First-principles data

e + ReO<sub>3</sub>(OH) → O + ReO<sub>2</sub>(OH)+ + 2e (dissociative ionization, gas phase) by ωB97M-V//ωB97X-D3(BJ) (remark: not checked against measurements) -> thermochemical threshold E<sub>th</sub>(0 K) 15.21 eV
gas-phase dissociative ionization e⁻ + AlCl(OMe) → AlCl⁺ + OCH3 + 2 e⁻ by CCSD(T)//ωB97X-D3(BJ) (remark: not checked against measurements) -> thermochemical threshold E<sub>th</sub>(0 K) 12.09 eV
the gas-phase dissociative electron attachment e⁻ + In(allyl)3 → In(allyl)2 + allyl⁻ by PBE0-D3(BJ)//ωB97X-D3(BJ) (remark: not checked against measurements) -> thermochemical threshold E<sub>th</sub>(0 K) 1.33 eV
the gas-phase dissociative ionization e⁻ + MnBr(CO)2 → Mn(CO)2 + Br⁺ + 2 e⁻ by PBE0-D3(BJ)//ωB97X-D3(BJ) (remark: not checked against measurements) -> thermochemical threshold E<sub>th</sub>(0 K) 15.32 eV
the gas-phase ion-pair formation e⁻ + Se(tBu)Cl → SeCl⁻ + tBu⁺ + e⁻ by r²SCAN-D4//ωB97X-D3(BJ) (remark: not checked against measurements) -> thermochemical threshold E<sub>th</sub>(0 K) 6.73 eV
gas-phase DEA reaction GeHFCl + e⁻ → GeHF⁻ + Cl by B2GP-PLYP-D3(BJ)//ωB97X-D3(BJ) (remark: not checked against measurements) -> thermochemical threshold E<sub>th</sub>(0 K) 1.66 eV
the gas-phase dissociative electron attachment e⁻ + POI2 → PI2 + O⁻ by PBE0-D3(BJ)//ωB97X-D3(BJ) (remark: not checked against measurements) -> thermochemical threshold E<sub>th</sub>(0 K) 3.43 eV
reaction Ni(CO)(g) + e⁻ → Ni⁺(g) + CO(g) + 2e⁻ by PBE0-D3(BJ)//ωB97X-D3(BJ) (remark: not checked against measurements) -> thermochemical threshold E<sub>th</sub>(0 K) 9.22 eV
the gas-phase ion-pair formation e⁻ + BaS → Ba⁺ + S⁻ + e⁻ by ωB97M-V//ωB97X-D3(BJ) (remark: not checked against measurements) -> thermochemical threshold E<sub>th</sub>(0 K) 7.42 eV
gas-phase dissociative ionization e⁻ + Rh(MeCp)(C2H4)2 → Rh(MeCp)(C2H4)⁺ + C2H4 + 2 e⁻ by B2GP-PLYP-D3(BJ)//ωB97X-D3(BJ) (remark: not checked against measurements) -> thermochemical threshold E<sub>th</sub>(0 K) 8.41 eV
dissociative electron attachment to gas-phase LaBr yielding Br⁻ and La by PBE0-D3(BJ)//ωB97X-D3(BJ) (remark: not checked against measurements; includes a large, rough spin-orbit shift; a ground state's spin is unsure; an atom's spin-orbit lowering may be too small) -> thermochemical threshold E<sub>th</sub>(0 K) 1.20 eV
gas-phase dissociative ionization e⁻ + AlMe2(PH3) → AlMe2 + PH3⁺ + 2 e⁻ by ωB97M-V//ωB97X-D3(BJ) (remark: not checked against measurements) -> thermochemical threshold E<sub>th</sub>(0 K) 10.17 eV
ion-pair production in the gas phase (e + RuO<sub>3</sub>F → RuO<sub>2</sub>F⁺ + O⁻ + e) by B2GP-PLYP-D3(BJ)//ωB97X-D3(BJ) (remark: not checked against measurements; the double hybrid and the other functionals disagree; a ground state's spin is unsure; spin-contaminated) -> thermochemical threshold E<sub>th</sub>(0 K) 13.67 eV
the gas-phase ion-pair formation e⁻ + Mo(NtBu)F2 → MoF2⁻ + NtBu⁺ (rearranged) + e⁻ by B2GP-PLYP-D3(BJ)//ωB97X-D3(BJ) (remark: not checked against measurements; a ground state's spin is unsure) -> thermochemical threshold E<sub>th</sub>(0 K) 9.81 eV
e + LuBr<sub>2</sub> → Br + LuBr+ + 2e (dissociative ionization, gas phase) by B2GP-PLYP-D3(BJ)//ωB97X-D3(BJ) (remark: not checked against measurements) -> thermochemical threshold E<sub>th</sub>(0 K) 10.73 eV
ion-pair production in the gas phase (e + MgFCl → MgF⁺ + Cl⁻ + e) by r²SCAN-D4//ωB97X-D3(BJ) (remark: not checked against measurements) -> thermochemical threshold E<sub>th</sub>(0 K) 9.00 eV
gas-phase dissociative ionization e⁻ + ZrEtCl3 → ZrCl3⁺ + C2H5 + 2 e⁻ by PBE0-D3(BJ)//ωB97X-D3(BJ) (remark: not checked against measurements) -> thermochemical threshold E<sub>th</sub>(0 K) 10.56 eV
the gas-phase ion-pair formation e⁻ + RuOF2 → RuF2⁺ + O⁻ + e⁻ by ωB97M-V//ωB97X-D3(BJ) (remark: not checked against measurements; unsure, as CCSD(T) disagrees) -> thermochemical threshold E<sub>th</sub>(0 K) 12.81 eV
gas-phase dissociative ionization e⁻ + AsH2(NMe2) → AsH(NMe2) + H⁺ + 2 e⁻ by r²SCAN-D4//ωB97X-D3(BJ) (remark: not checked against measurements) -> thermochemical threshold E<sub>th</sub>(0 K) 16.34 eV
gas-phase DEA channel BCl<sub>2</sub>(O<sub>2</sub>CH) + e⁻ → BCl<sub>2</sub> + O<sub>2</sub>CH⁻ by r²SCAN-D4//ωB97X-D3(BJ) (remark: not checked against measurements) -> thermochemical threshold E<sub>th</sub>(0 K) 1.90 eV
the gas-phase dissociative electron attachment e⁻ + (CF3)2C=CH2 → CF3CCH2⁻ + CF3, parent molecule: hexafluoroisobutene by ωB97M-V//ωB97X-D3(BJ) (remark: not checked against measurements) -> thermochemical threshold E<sub>th</sub>(0 K) 2.65 eV
the gas-phase dissociative electron attachment e⁻ + SiEtCl2 → SiEtCl + Cl⁻ by B2GP-PLYP-D3(BJ)//ωB97X-D3(BJ) (remark: not checked against measurements) -> thermochemical threshold E<sub>th</sub>(0 K) -0.10 eV
the gas-phase ion-pair formation e⁻ + GeCl4(PMe3) → GeCl3(PMe3)⁺ + Cl⁻ + e⁻ by ωB97M-V//ωB97X-D3(BJ) (remark: not checked against measurements) -> thermochemical threshold E<sub>th</sub>(0 K) 5.38 eV
electron-attachment-induced CO loss from gas-phase FeF<sub>2</sub>(CO)<sub>2</sub> giving FeF<sub>2</sub>(CO)⁻ by B2GP-PLYP-D3(BJ)//ωB97X-D3(BJ) (remark: not checked against measurements) -> thermochemical threshold E<sub>th</sub>(0 K) -0.82 eV